DFT results

HfZrTiN₃ (010) [No. 44], film thickness 4.4 Å by DFT-PBEsol => E_vac − EF 2.74 eV
Ta5VC6 [C2/m], (100) surface, 6.6 Å film by DFT-PBEsol => E_vac − EF 3.50 eV
rock-salt hafnium mononitride (001), film thickness 4.5 Å by PW91 => E_vac − EF 2.88 eV; vs experiment: HfN (Fm-3m): work function 3.7 eV
WMoTe4 [Pmn21], sheet, 4 layers by DFT (LDA) => E_vac − EF 4.62 eV